Relaxed structures from a DFT study of interstitial Zr at the 30° Shockley partial in Si (Fd-3m)

They can include metastable forms and reference structures, such as a clean host or a free molecule. Learned potentials proposed many of the starting structures, and made any amorphous part.

The defect in the perfect supercell (Si576Zr), relaxed in r2SCAN:
577
Lattice="20.0042 -18.8602 0 20.0042 18.8602 0 0 0 15.3993" pbc="T T T"
Si 20.005 -16.503 0
Si 22.227 -15.718 0.001
Si 15.559 -13.359 0
Si 22.226 -13.36 0
Si 17.782 -12.574 0
Si 24.449 -12.574 0.001
Si 11.114 -10.216 0
Si 17.78 -10.217 -0.001
Si 24.435 -10.215 0.004
Si 13.336 -9.43 0
Si 20.002 -9.43 -0.001
Si 26.651 -9.418 0.024
Si 13.336 -7.073 0
Si 20.001 -7.073 -0.001
Si 26.653 -7.062 0.004
Si 8.892 -6.286 0.001
Si 15.558 -6.288 0
Si 28.865 -6.266 0.016
Si 8.892 -3.929 0
Si 15.559 -3.931 0
Si 22.224 -3.928 -0.001
Si 28.879 -3.914 0.004
Si 35.568 -3.935 0.006
Si 4.448 -3.142 0.001
Si 11.114 -3.145 0.001
Si 17.781 -3.146 0.001
Si 24.446 -3.141 -0.002
Si 31.099 -3.127 0.025
Si 4.448 -0.785 0
Si 11.115 -0.788 0.001
Si 17.782 -0.789 0.002
Si 24.447 -0.783 -0.001
Si 31.112 -0.771 0.005
Si 37.787 -0.788 0.001
Si 0.001 -0.001 0
Si 6.67 0 0.001
Si 13.338 -0.003 0.001
Si 20.004 -0.001 0.001
Si 33.341 0.001 0.001
Si 6.672 2.358 0.001
Si 13.338 2.353 0.001
Si 20.005 2.357 0.003
Si 26.671 2.361 -0.001
Si 33.34 2.359 0
Si 8.896 3.142 0.002
Si 15.563 3.132 0.009
Si 22.227 3.145 0.002
Si 28.893 3.146 -0.001
Si 35.563 3.144 0
Si 8.899 5.499 0.006
Si 15.568 5.487 0.007
Si 22.229 5.502 0.003
Si 28.895 5.503 0
Si 11.129 6.279 0.001
Si 17.786 6.285 0.005
Si 24.451 6.289 0.002
Si 31.118 6.287 0
Si 11.162 8.626 0.048
Si 17.799 8.642 0.007
Si 24.453 8.646 0.003
Si 20.017 9.432 0.009
Si 26.675 9.432 0.001
Si 13.368 11.749 0.044
Si 20.01 11.789 0.001
Si 26.674 11.789 0.001
Si 15.571 12.563 0
Si 22.231 12.575 0.001
Si 22.23 14.932 0.001
Si 17.785 15.713 0.002
Si 13.471 9.334 0.194
Si 18.893 -15.718 1.925
Si 18.892 -13.36 1.924
Si 25.562 -13.359 1.925
Si 14.447 -12.573 1.925
Si 21.114 -12.574 1.925
Si 14.446 -10.216 1.924
Si 21.108 -10.217 1.926
Si 27.784 -10.217 1.929
Si 10.004 -9.429 1.925
Si 16.668 -9.431 1.923
Si 23.327 -9.428 1.928
Si 30.007 -9.424 1.921
Si 10.003 -7.072 1.925
Si 16.668 -7.074 1.924
Si 23.326 -7.07 1.927
Si 30 -7.068 1.913
Si 12.225 -6.287 1.925
Si 18.89 -6.288 1.924
Si 25.544 -6.281 1.928
Si 32.223 -6.289 1.92
Si 5.559 -3.928 1.926
Si 12.226 -3.93 1.925
Si 18.892 -3.931 1.925
Si 25.553 -3.924 1.926
Si 32.231 -3.929 1.929
Si 7.781 -3.143 1.926
Si 14.448 -3.146 1.925
Si 21.113 -3.143 1.924
Si 27.773 -3.129 1.928
Si 34.453 -3.144 1.926
Si 1.114 -0.786 1.925
Si 7.781 -0.786 1.926
Si 14.449 -0.789 1.926
Si 21.115 -0.786 1.925
Si 27.777 -0.775 1.927
Si 34.452 -0.786 1.925
Si 3.336 0.001 1.925
Si 10.004 -0.003 1.926
Si 16.672 -0.007 1.929
Si 23.336 0.002 1.924
Si 30 0.011 1.928
Si 36.675 -0.001 1.925
Si 16.674 2.349 1.932
Si 3.336 2.358 1.925
Si 10.006 2.354 1.927
Si 23.338 2.359 1.926
Si 30.004 2.366 1.926
Si 36.674 2.357 1.925
Si 5.559 3.143 1.925
Si 12.231 3.134 1.929
Si 18.894 3.142 1.929
Si 25.56 3.147 1.925
Si 32.228 3.145 1.925
Si 12.226 5.489 1.932
Si 18.897 5.499 1.929
Si 25.562 5.504 1.926
Si 32.229 5.502 1.925
Si 14.461 6.239 1.946
Si 7.782 6.286 1.926
Si 21.119 6.288 1.929
Si 27.784 6.29 1.925
Si 21.126 8.645 1.932
Si 27.786 8.647 1.925
Si 16.721 9.435 1.946
Si 23.346 9.432 1.93
Si 16.682 11.792 1.931
Si 23.342 11.789 1.926
Si 18.904 12.573 1.929
Si 25.564 12.575 1.926
Si 18.899 14.93 1.927
Si 21.12 15.718 1.926
Si 14.532 8.587 2.076
Si 20.005 -16.503 3.85
Si 22.227 -15.717 3.85
Si 15.558 -13.36 3.849
Si 22.227 -13.359 3.849
Si 17.78 -12.574 3.849
Si 24.449 -12.572 3.849
Si 17.776 -10.217 3.849
Si 24.446 -10.215 3.847
Si 13.336 -9.43 3.85
Si 19.996 -9.431 3.849
Si 26.668 -9.427 3.847
Si 13.335 -7.074 3.849
Si 26.667 -7.069 3.845
Si 8.894 -6.287 3.85
Si 15.557 -6.289 3.849
Si 22.216 -6.285 3.85
Si 28.89 -6.283 3.839
Si 15.559 -3.933 3.85
Si 22.221 -3.928 3.85
Si 28.89 -3.925 3.845
Si 24.442 -3.138 3.849
Si 31.113 -3.14 3.847
Si 24.446 -0.781 3.85
Si 31.115 -0.782 3.847
Si 37.787 -0.786 3.85
Si 0.001 0 3.85
Si 26.667 0.01 3.85
Si 33.339 0.001 3.849
Si 6.67 2.358 3.85
Si 33.34 2.358 3.849
Si 35.562 3.143 3.849
Si 28.892 3.152 3.85
Si 11.114 6.285 3.85
Si 31.118 6.288 3.85
Si 11.106 8.642 3.845
Si 13.336 11.796 3.845
Si 15.561 12.575 3.849
Si 17.784 15.717 3.85
Si 11.115 -10.215 3.85
Si 19.997 -7.073 3.85
Si 8.893 -3.929 3.85
Si 35.565 -3.928 3.85
Si 4.449 -3.142 3.851
Si 11.115 -3.145 3.851
Si 17.781 -3.148 3.851
Si 4.447 -0.785 3.85
Si 11.116 -0.789 3.851
Si 17.783 -0.792 3.852
Si 6.67 0 3.85
Si 13.339 -0.007 3.853
Si 20.004 -0.001 3.851
Si 13.34 2.349 3.854
Si 20.006 2.357 3.852
Si 26.669 2.365 3.851
Si 8.893 3.142 3.85
Si 15.566 3.124 3.863
Si 22.228 3.145 3.851
Si 8.892 5.5 3.851
Si 15.573 5.477 3.873
Si 22.23 5.502 3.853
Si 28.894 5.507 3.85
Si 17.789 6.283 3.857
Si 24.452 6.29 3.851
Si 17.81 8.641 3.873
Si 24.457 8.647 3.853
Si 13.323 9.441 3.899
Si 20.026 9.432 3.863
Si 26.678 9.432 3.852
Si 20.014 11.788 3.854
Si 26.677 11.789 3.85
Si 22.235 12.575 3.853
Si 22.231 14.932 3.851
Si 18.893 -15.717 5.774
Si 18.892 -13.36 5.774
Si 25.56 -13.359 5.773
Si 14.447 -12.574 5.774
Si 21.114 -12.574 5.773
Si 14.446 -10.217 5.775
Si 21.108 -10.217 5.771
Si 27.777 -10.214 5.771
Si 10.005 -9.429 5.776
Si 16.667 -9.431 5.775
Si 23.327 -9.429 5.768
Si 29.999 -9.426 5.762
Si 10.004 -7.073 5.775
Si 16.665 -7.074 5.774
Si 23.331 -7.071 5.771
Si 30 -7.068 5.763
Si 12.226 -6.288 5.775
Si 18.886 -6.288 5.774
Si 25.552 -6.283 5.767
Si 32.223 -6.28 5.762
Si 5.561 -3.928 5.775
Si 12.226 -3.932 5.775
Si 18.89 -3.932 5.776
Si 25.555 -3.925 5.77
Si 32.225 -3.923 5.771
Si 7.782 -3.143 5.775
Si 14.449 -3.15 5.775
Si 21.111 -3.142 5.774
Si 27.777 -3.136 5.767
Si 34.45 -3.142 5.773
Si 1.113 -0.785 5.775
Si 7.781 -0.786 5.775
Si 14.451 -0.794 5.776
Si 21.114 -0.785 5.776
Si 27.779 -0.779 5.771
Si 34.451 -0.784 5.773
Si 3.336 0 5.775
Si 10.004 -0.002 5.775
Si 16.674 -0.012 5.78
Si 23.335 0.004 5.774
Si 30.001 0.01 5.768
Si 36.675 0 5.774
Si 16.678 2.343 5.784
Si 3.335 2.358 5.774
Si 10.003 2.356 5.775
Si 23.338 2.361 5.776
Si 30.003 2.365 5.772
Si 36.674 2.357 5.774
Si 5.557 3.144 5.774
Si 12.226 3.14 5.776
Si 18.897 3.14 5.779
Si 32.228 3.145 5.774
Si 25.558 3.151 5.775
Si 12.224 5.499 5.776
Si 18.899 5.498 5.782
Si 25.561 5.507 5.776
Si 32.229 5.502 5.774
Si 7.778 6.289 5.773
Si 14.447 6.282 5.784
Si 21.121 6.286 5.779
Si 27.784 6.291 5.776
Si 14.452 8.642 5.802
Si 21.133 8.644 5.784
Si 27.787 8.647 5.777
Si 16.675 9.434 5.784
Si 23.352 9.432 5.78
Si 16.672 11.791 5.776
Si 23.348 11.789 5.776
Si 18.897 12.575 5.776
Si 25.568 12.575 5.775
Si 18.896 14.932 5.775
Si 21.119 15.718 5.775
Si 20.004 -16.503 7.699
Si 22.227 -15.717 7.699
Si 15.559 -13.359 7.699
Si 22.225 -13.36 7.698
Si 17.781 -12.574 7.699
Si 24.447 -12.573 7.697
Si 11.115 -10.216 7.701
Si 17.779 -10.217 7.699
Si 24.435 -10.215 7.691
Si 13.336 -9.431 7.7
Si 20 -9.431 7.698
Si 26.651 -9.427 7.686
Si 13.336 -7.074 7.701
Si 19.997 -7.074 7.697
Si 26.66 -7.069 7.691
Si 8.894 -6.287 7.701
Si 15.557 -6.289 7.701
Si 22.216 -6.286 7.693
Si 28.882 -6.277 7.683
Si 8.893 -3.93 7.7
Si 15.559 -3.933 7.701
Si 22.223 -3.928 7.697
Si 28.888 -3.919 7.691
Si 35.564 -3.926 7.697
Si 4.449 -3.142 7.7
Si 11.115 -3.146 7.7
Si 17.781 -3.148 7.702
Si 24.444 -3.139 7.695
Si 31.108 -3.124 7.687
Si 4.447 -0.785 7.699
Si 11.115 -0.789 7.699
Si 17.784 -0.792 7.704
Si 24.447 -0.782 7.697
Si 31.112 -0.772 7.691
Si 37.787 -0.785 7.699
Si 0.001 0 7.699
Si 6.67 0 7.7
Si 13.339 -0.008 7.698
Si 20.004 -0.001 7.702
Si 26.667 0.01 7.693
Si 33.339 0.003 7.697
Si 13.339 2.348 7.697
Si 6.669 2.357 7.699
Si 20.006 2.356 7.704
Si 26.67 2.365 7.697
Si 33.34 2.36 7.698
Si 8.892 3.142 7.699
Si 15.562 3.133 7.703
Si 22.228 3.144 7.702
Si 28.893 3.148 7.698
Si 35.563 3.144 7.699
Si 8.889 5.5 7.697
Si 15.565 5.489 7.702
Si 22.23 5.501 7.704
Si 28.895 5.504 7.7
Si 11.11 6.288 7.699
Si 17.785 6.285 7.705
Si 24.452 6.29 7.703
Si 31.118 6.288 7.7
Si 11.103 8.647 7.683
Si 17.796 8.644 7.702
Si 24.457 8.646 7.705
Si 13.322 9.441 7.706
Si 20.016 9.432 7.703
Si 26.678 9.432 7.703
Si 13.331 11.797 7.683
Si 20.015 11.79 7.697
Si 26.676 11.789 7.701
Si 15.557 12.577 7.699
Si 22.236 12.575 7.698
Si 22.231 14.932 7.699
Si 17.783 15.718 7.699
Si 18.893 -15.717 9.624
Si 18.892 -13.36 9.624
Si 25.561 -13.359 9.621
Si 14.448 -12.574 9.624
Si 21.115 -12.574 9.623
Si 14.447 -10.217 9.625
Si 21.11 -10.217 9.623
Si 27.764 -10.212 9.605
Si 10.005 -9.43 9.626
Si 16.669 -9.431 9.625
Si 23.33 -9.428 9.618
Si 29.973 -9.415 9.579
Si 10.004 -7.072 9.626
Si 16.669 -7.074 9.625
Si 23.324 -7.07 9.616
Si 29.991 -7.061 9.599
Si 12.225 -6.287 9.626
Si 18.891 -6.289 9.624
Si 25.541 -6.281 9.61
Si 32.205 -6.26 9.579
Si 5.558 -3.929 9.625
Si 12.226 -3.93 9.625
Si 18.892 -3.932 9.626
Si 25.553 -3.923 9.618
Si 32.22 -3.911 9.606
Si 7.78 -3.145 9.625
Si 14.448 -3.146 9.625
Si 21.113 -3.143 9.624
Si 27.772 -3.126 9.61
Si 34.45 -3.141 9.62
Si 1.114 -0.784 9.624
Si 7.78 -0.788 9.624
Si 14.449 -0.789 9.626
Si 21.115 -0.786 9.626
Si 27.777 -0.772 9.616
Si 34.452 -0.784 9.621
Si 3.336 0.001 9.624
Si 10.003 -0.004 9.624
Si 16.671 -0.004 9.627
Si 23.337 0.002 9.624
Si 30.001 0.008 9.618
Si 36.675 0.001 9.623
Si 3.335 2.358 9.624
Si 10.002 2.351 9.623
Si 16.673 2.353 9.63
Si 23.339 2.359 9.626
Si 30.005 2.363 9.623
Si 36.675 2.358 9.624
Si 5.557 3.143 9.623
Si 12.228 3.129 9.62
Si 18.894 3.142 9.628
Si 25.561 3.147 9.625
Si 32.229 3.145 9.624
Si 12.224 5.483 9.617
Si 18.896 5.5 9.63
Si 25.562 5.503 9.627
Si 32.23 5.502 9.625
Si 7.778 6.289 9.621
Si 14.449 6.255 9.632
Si 21.118 6.288 9.628
Si 27.785 6.289 9.626
Si 14.495 8.612 9.573
Si 21.121 8.645 9.63
Si 27.787 8.646 9.627
Si 16.702 9.44 9.632
Si 23.343 9.432 9.627
Si 16.687 11.796 9.617
Si 23.342 11.789 9.626
Si 18.908 12.577 9.619
Si 25.564 12.574 9.625
Si 18.899 14.934 9.623
Si 21.12 15.719 9.624
Si 11.043 8.573 11.446
Si 13.346 9.422 11.412
Si 13.38 11.879 11.449
Si 20.007 -16.499 11.549
Si 22.229 -15.715 11.549
Si 15.559 -13.36 11.549
Si 22.227 -13.358 11.549
Si 17.782 -12.574 11.549
Si 24.45 -12.573 11.547
Si 17.78 -10.217 11.549
Si 24.441 -10.214 11.544
Si 20.002 -9.431 11.549
Si 26.66 -9.42 11.531
Si 20.001 -7.074 11.549
Si 26.652 -7.063 11.531
Si 15.558 -6.288 11.55
Si 22.222 -6.286 11.547
Si 28.862 -6.262 11.505
Si 22.224 -3.928 11.548
Si 28.88 -3.912 11.531
Si 35.577 -3.918 11.542
Si 4.446 -3.145 11.55
Si 24.445 -3.14 11.546
Si 31.105 -3.134 11.531
Si 4.444 -0.789 11.549
Si 24.447 -0.783 11.549
Si 31.114 -0.776 11.544
Si 37.792 -0.778 11.548
Si 0.005 0.005 11.549
Si 6.666 -0.005 11.549
Si 26.669 0.005 11.547
Si 33.34 0.001 11.547
Si 6.664 2.35 11.548
Si 26.671 2.361 11.55
Si 33.34 2.359 11.549
Si 8.886 3.13 11.548
Si 28.894 3.147 11.549
Si 35.564 3.143 11.549
Si 8.886 5.485 11.543
Si 11.109 6.249 11.54
Si 31.118 6.287 11.55
Si 15.593 12.591 11.539
Si 17.793 15.727 11.548
Si 11.115 -10.216 11.55
Si 13.337 -9.431 11.55
Si 13.336 -7.073 11.55
Si 8.892 -6.286 11.55
Si 8.892 -3.929 11.55
Si 15.559 -3.931 11.55
Si 11.114 -3.144 11.55
Si 17.781 -3.145 11.55
Si 11.115 -0.787 11.55
Si 17.782 -0.789 11.552
Si 13.338 -0.003 11.55
Si 20.004 0 11.55
Si 13.338 2.354 11.55
Si 20.005 2.357 11.553
Si 15.561 3.137 11.556
Si 22.227 3.145 11.551
Si 15.566 5.493 11.562
Si 22.229 5.502 11.553
Si 28.895 5.503 11.55
Si 17.785 6.285 11.556
Si 24.451 6.289 11.551
Si 17.793 8.642 11.561
Si 24.453 8.646 11.552
Si 20.012 9.431 11.556
Si 26.675 9.432 11.551
Si 20.008 11.788 11.55
Si 26.674 11.789 11.55
Si 22.23 12.574 11.55
Si 22.228 14.931 11.55
Si 29.858 -9.433 13.385
Si 32.181 -6.143 13.384
Si 18.896 -15.715 13.474
Si 18.894 -13.358 13.474
Si 25.554 -13.368 13.473
Si 14.448 -12.574 13.474
Si 21.117 -12.573 13.474
Si 14.447 -10.217 13.475
Si 21.114 -10.216 13.473
Si 27.696 -10.25 13.483
Si 10.003 -9.429 13.475
Si 16.669 -9.431 13.474
Si 23.335 -9.427 13.472
Si 10.003 -7.072 13.475
Si 16.669 -7.074 13.474
Si 23.335 -7.069 13.472
Si 29.896 -6.993 13.457
Si 12.225 -6.287 13.475
Si 18.89 -6.288 13.474
Si 25.556 -6.282 13.468
Si 5.558 -3.929 13.475
Si 12.225 -3.93 13.475
Si 18.892 -3.93 13.475
Si 25.555 -3.925 13.471
Si 32.232 -3.833 13.483
Si 7.781 -3.143 13.475
Si 14.448 -3.145 13.475
Si 21.114 -3.143 13.473
Si 27.777 -3.139 13.468
Si 34.482 -3.132 13.474
Si 1.112 -0.787 13.475
Si 7.781 -0.786 13.475
Si 14.448 -0.788 13.475
Si 21.115 -0.785 13.475
Si 27.78 -0.783 13.472
Si 34.459 -0.775 13.473
Si 3.334 -0.002 13.475
Si 10.003 -0.001 13.475
Si 16.672 -0.004 13.477
Si 23.337 0.002 13.474
Si 30.002 0.003 13.473
Si 36.681 0.006 13.474
Si 3.332 2.354 13.475
Si 10.004 2.356 13.474
Si 16.672 2.352 13.481
Si 23.338 2.359 13.476
Si 30.005 2.36 13.474
Si 36.677 2.362 13.475
Si 5.555 3.136 13.475
Si 12.227 3.141 13.475
Si 18.894 3.142 13.478
Si 25.56 3.147 13.475
Si 32.229 3.144 13.474
Si 12.227 5.497 13.469
Si 18.897 5.499 13.48
Si 25.561 5.504 13.476
Si 32.229 5.501 13.475
Si 7.78 6.256 13.475
Si 14.45 6.271 13.488
Si 21.118 6.288 13.478
Si 27.784 6.289 13.475
Si 14.493 8.614 13.549
Si 21.123 8.646 13.48
Si 27.785 8.646 13.475
Si 16.686 9.435 13.487
Si 23.343 9.432 13.477
Zr 12.23 10.213 13.489
Si 16.675 11.789 13.469
Si 23.341 11.789 13.475
Si 18.896 12.573 13.475
Si 25.563 12.575 13.475
Si 18.895 14.93 13.474
Si 21.117 15.717 13.475
Si 22.223 -6.285 15.397
Si 26.669 0.004 15.397
